Computed values

We ran BEEF-vdW on rev-vdW-DF2 geometries on an ordered monolayer of the alcohol C8H18O (R-OH → RO* + H*, R = octyl, H* on a surface anion) on bare rutile TiO2(110) (Γ = 3.49 molecules nm⁻², 2/cell) (remark: not checked against measurements; sensitive to the slab's thickness; protons moved, so the layer isn't quite the equation's product) and found that its grafting energy per molecule from the vapour onto the ungrafted surface (favourable when negative) is -1.29 eV.

We ran optB88-vdW on rev-vdW-DF2 geometries on an ordered monolayer of the thiol C12H26S (R-SH → RS* + H*, R = dodecyl, H* on a surface anion) on clean α-Al2O3(1-102) surface (Γ = 4.11 molecules nm⁻², 1/cell) (remark: not checked against measurements) and found that its grafting energy per molecule from the vapour onto the ungrafted surface (favourable when negative) is -2.88 eV.

We ran rev-vdW-DF2 on an ordered monolayer of the phosphonic acid C18H39O3P (R-PO(OH)2 → RPO3H* + H*, R = octadecyl, H* on a surface anion) on uncoated hexagonal La2O3 (0001) (Γ = 2.99 molecules nm⁻², 2/cell) (remark: not checked against measurements; protons moved, so the layer isn't quite the equation's product; includes a rearrangement of the surface) and found that its grafting energy per molecule from the vapour onto the ungrafted surface (favourable when negative) is -4.96 eV and its areal reaction energy ΔE/A (uncoated surface and gas as reference, ΔE < 0 favorable) is -14.8 eV/nm².

When an ordered monolayer of the sulfonic acid C4H10O3S (R-SO3H → RSO3* + ½ H2, R = butyl) on adsorbate-free NiAl(110) (Γ = 4.33 molecules nm⁻², 1/cell) is calculated with r2SCAN+rVV10 on rev-vdW-DF2 geometries (remark: not checked against measurements), the grafting energy per molecule from the vapour onto the ungrafted surface (favourable when negative) is -2.10 eV and the surface work function prior to functionalisation is 4.90 eV.

We ran optB88-vdW on rev-vdW-DF2 geometries on an ordered monolayer of the phosphonic acid C7H9O3P (R-PO(OH)2 → RPO3H* + H*, R = benzyl, H* on a surface anion) on pristine m-ZrO2(-111) (Γ = 2.25 molecules nm⁻², 1/cell) (remark: not checked against measurements; protons moved, so the layer isn't quite the equation's product) and found that its grafting energy per molecule from the vapour onto the ungrafted surface (favourable when negative) is -4.13 eV.

When an ordered monolayer of the alkene C8H7F9 (Ge-H* + R-CH=CH2 → Ge-CH2CH2R*, R = 1H,1H,2H,2H-perfluorohexyl) on H-terminated Ge(100)-(2×1) (one H per dimer atom) (Γ = 3.13 molecules nm⁻², 2/cell) is calculated with r2SCAN+rVV10 on rev-vdW-DF2 geometries (remark: not checked against measurements), the grafting energy per molecule from the vapour onto the ungrafted surface (favourable when negative) is -1.95 eV.

When an ordered monolayer of the carboxylic acid C12H25NO2 (R-COOH → RCOO* + ½ H2, R = 11-aminoundecyl) on (111) face of bare silver (Γ = 4.63 molecules nm⁻², 1/cell) is calculated with r2SCAN+rVV10 on rev-vdW-DF2 geometries (remark: not checked against measurements), the grafting energy per molecule from the vapour onto the ungrafted surface (favourable when negative) is -1.42 eV and the surface work function prior to functionalisation is 4.53 eV.

When an ordered monolayer of the alcohol C4H10O (R-OH → RO* + ½ H2, R = butyl) on (111) face of bare platinum (Γ = 5 molecules nm⁻², 1/cell) is calculated with optB88-vdW on rev-vdW-DF2 geometries (remark: not checked against measurements), the grafting energy per molecule from the vapour onto the ungrafted surface (favourable when negative) is -0.05 eV.

When an ordered monolayer of the phosphonic acid C11H25O4P (R-PO(OH)2 → RPO3H* + ½ H2, R = 11-hydroxyundecyl) on (111) face of bare rhodium (Γ = 4.02 molecules nm⁻², 1/cell) is calculated with r2SCAN+rVV10 on rev-vdW-DF2 geometries (remark: not checked against measurements), the grafting energy per molecule from the vapour onto the ungrafted surface (favourable when negative) is -2.74 eV and the surface work function prior to functionalisation is 5.25 eV.

We ran optB88-vdW on rev-vdW-DF2 geometries on an ordered monolayer of the amine C12H27N (R-NH2 → RNH2*, R = dodecyl) on (110) face of bare niobium (Γ = 3.72 molecules nm⁻², 2/cell) (remark: not checked against measurements) and found that its grafting energy per molecule from the vapour onto the ungrafted surface (favourable when negative) is -2.31 eV.

We ran rev-vdW-DF2 on an ordered monolayer of the amine C6H7N (R-NH2 → RNH2*, R = phenyl) on bare Au(111) (3.92 molecules per nm², 2 per cell) (remark: not checked against measurements; without the herringbone reconstruction; not every molecule is bonded to the surface) and found that its grafting energy per molecule from the vapour onto the ungrafted surface (favourable when negative) is -0.91 eV and its areal reaction energy ΔE/A (uncoated surface and gas as reference, ΔE < 0 favorable) is -3.6 eV/nm².

When an ordered monolayer of the alkene C13H27N (Si-H* + R-CH=CH2 → Si-CH2CH2R*, R = 11-aminoundecyl) on H/Si(111) (1 ML, on-top sites) (Γ = 3.13 molecules nm⁻², 2/cell) is calculated with optB88-vdW on rev-vdW-DF2 geometries (remark: not checked against measurements), the grafting energy per molecule from the vapour onto the ungrafted surface (favourable when negative) is -2.69 eV.

When an ordered monolayer of the phosphonic acid C6H6F9O3P (R-PO(OH)2 → RPO3H* + ½ H2, R = 1H,1H,2H,2H-perfluorohexyl) on (0001) face of bare ruthenium (Γ = 3.17 molecules nm⁻², 2/cell) is calculated with BEEF-vdW on rev-vdW-DF2 geometries (remark: not checked against measurements), the grafting energy per molecule from the vapour onto the ungrafted surface (favourable when negative) is -1.91 eV and the surface work function prior to functionalisation is 5.23 eV.

When an ordered monolayer of the carboxylic acid C12H24O2 (R-COOH → RCOO* + ½ H2, R = undecyl) on (110) face of bare tantalum (Γ = 5.21 molecules nm⁻², 2/cell) is calculated with BEEF-vdW on rev-vdW-DF2 geometries (remark: not checked against measurements; a carboxylate has bent over, and binds through its carbon too), the grafting energy per molecule from the vapour onto the ungrafted surface (favourable when negative) is -3.22 eV.

We ran r2SCAN+rVV10 on rev-vdW-DF2 geometries on an ordered monolayer of the carboxylic acid C13H26O2 (R-COOH → RCOO* + ½ H2, R = dodecyl) on bare Re(0001) (4.36 molecules per nm², 2 per cell) (remark: not checked against measurements) and found that its grafting energy per molecule from the vapour onto the ungrafted surface (favourable when negative) is -2.54 eV and its surface work function prior to functionalisation is 5.17 eV.

We ran rev-vdW-DF2 on an ordered monolayer of the amine C10H6F17N (R-NH2 → RNH2*, R = 1H,1H,2H,2H-perfluorodecyl) on (111) face of bare aluminum (Γ = 2.9 molecules nm⁻², 1/cell) (remark: not checked against measurements; a thicker slab binds a little more weakly) and found that its grafting energy per molecule from the vapour onto the ungrafted surface (favourable when negative) is -1.34 eV and its areal reaction energy ΔE/A (uncoated surface and gas as reference, ΔE < 0 favorable) is -3.9 eV/nm².

We ran rev-vdW-DF2 on an ordered monolayer of the silanetriol C10H7F17O3Si (O-H* + R-Si(OH)3 → O-Si(OH)2R* + H2O, R = 1H,1H,2H,2H-perfluorodecyl) on α-quartz SiO2(10-10) with 7.6 vicinal silanols per nm² (Γ = 2.55 molecules nm⁻², 2/cell) (remark: not checked against measurements; the silanes aren't cross-linked) and found that its grafting energy per molecule from the vapour onto the ungrafted surface (favourable when negative) is -1.08 eV and its areal reaction energy ΔE/A (uncoated surface and gas as reference, ΔE < 0 favorable) is -2.8 eV/nm².

We ran rev-vdW-DF2 on an ordered monolayer of the alcohol C12H26O (R-OH → RO* + ½ H2, R = dodecyl) on (0001) face of bare cobalt (Γ = 4.76 molecules nm⁻², 1/cell) (remark: not checked against measurements) and found that its grafting energy per molecule from the vapour onto the ungrafted surface (favourable when negative) is -1.73 eV, its areal reaction energy ΔE/A (uncoated surface and gas as reference, ΔE < 0 favorable) is -8.3 eV/nm² and its surface work function prior to functionalisation is 5.23 eV.

When an ordered monolayer of the phosphonic acid C6H6F9O3P (R-PO(OH)2 → RPO3H* + H*, R = 1H,1H,2H,2H-perfluorohexyl, H* on a surface anion) on bare rutile SnO2(110) (Γ = 1.86 molecules nm⁻², 2/cell) is calculated with rev-vdW-DF2 (remark: not checked against measurements; sensitive to the slab's thickness; protons moved, so the layer isn't quite the equation's product), the grafting energy per molecule from the vapour onto the ungrafted surface (favourable when negative) is -4.29 eV and the areal reaction energy ΔE/A (uncoated surface and gas as reference, ΔE < 0 favorable) is -8.0 eV/nm².

We ran rev-vdW-DF2 on an ordered monolayer of the amine C6H7N (R-NH2 → RNH2*, R = phenyl) on bare tetragonal SrTiO3(001), TiO2-ended (2.2 molecules per nm², 2 per cell) (remark: not checked against measurements) and found that its grafting energy per molecule from the vapour onto the ungrafted surface (favourable when negative) is -1.34 eV and its areal reaction energy ΔE/A (uncoated surface and gas as reference, ΔE < 0 favorable) is -2.9 eV/nm².

We ran r2SCAN+rVV10 on rev-vdW-DF2 geometries on an ordered monolayer of the carboxylic acid C5H10O2 (R-COOH → RCOO* + H*, R = butyl, H* on a surface anion) on adsorbate-free RuO2(110) (Γ = 2.55 molecules nm⁻², 1/cell) (remark: not checked against measurements; r2SCAN+rVV10's magnetism here may be an artefact; without spin, though the layer may be magnetic) and found that its grafting energy per molecule from the vapour onto the ungrafted surface (favourable when negative) is -3.28 eV.

When an ordered monolayer of the phosphonic acid C12H27O3P (R-PO(OH)2 → RPO3H* + ½ H2, R = dodecyl) on (110) face of bare copper (Γ = 3.72 molecules nm⁻², 1/cell) is calculated with optB88-vdW on rev-vdW-DF2 geometries (remark: not checked against measurements; a thicker slab binds a little more weakly), the grafting energy per molecule from the vapour onto the ungrafted surface (favourable when negative) is -3.34 eV.

When an ordered monolayer of the phosphonic acid C6H2F5O3P (R-PO(OH)2 → RPO3H* + H*, R = pentafluorophenyl, H* on a surface anion) on pristine m-HfO2(001) (Γ = 3.79 molecules nm⁻², 2/cell) is calculated with rev-vdW-DF2 (remark: not checked against measurements; the surface may rebuild to a lower form; protons moved, so the layer isn't quite the equation's product; includes a rearrangement of the surface), the grafting energy per molecule from the vapour onto the ungrafted surface (favourable when negative) is -3.60 eV and the areal reaction energy ΔE/A (uncoated surface and gas as reference, ΔE < 0 favorable) is -13.7 eV/nm².

We ran optB88-vdW on rev-vdW-DF2 geometries on an ordered monolayer of the silanetriol C6H8O3Si (O-H* + R-Si(OH)3 → O-Si(OH)2R* + H2O, R = phenyl) on 4H-SiC(0001) with one OH on every top-layer Si atom (Γ = 4.07 molecules nm⁻², 2/cell) (remark: not checked against measurements; on the hexagonally stacked one of this polytype's two terraces; the silanes aren't cross-linked) and found that its grafting energy per molecule from the vapour onto the ungrafted surface (favourable when negative) is -0.58 eV.